- As₂BiCa₄Mg₂Sb (space group Cm, monoclinic): HSE06 mean bond length at the Sb site for 8-fold coordination 3.172 Å, mean bond length at the Bi site for 8-fold coordination 3.203 Å